Calculated properties

Formula  Space group  Method  Strongest IR peak position [cm⁻¹]  Intensity of the strongest IR band [km/mol]  Total intensity of the IR-active modes [km/mol]  max. polar LO freq. [cm⁻¹]
orthorhombic Ca1 F4 H2  Fddd, no. 70  r²SCAN  1406  5819  11062  2002